Simulation summary

[r²SCAN molecular dynamics] Si0.5Ge0.5(100)-(2×1), with one H on each dimer atom, then modified (H replaced by Cl: 0.8 per nm²), recoil ejection of SiCl from the surface, kick along the outward normal to the group SiCl as a whole, which has 3 Si-Ge bonds to the surface and whose Si lies 1.94 Å below the highest atom, 1.22 nm² cell at 0 K, one trajectory after a recoil of 8.045 eV: peak restoring force F_max on SiCl = 4.18 eV/Å, SiCl height relative to its initial position at maximum force = 1.00 Å, angle between the SiCl velocity and the surface normal at the moment of escape = 48 °, lateral KE of the ejected SiCl as it comes clear = 0.41 eV, internal (rotational + vibrational) kinetic energy of the ejected SiCl as it comes clear = 0.02 eV, Ek(slab) when the SiCl gets clear of the surface = 0.64 eV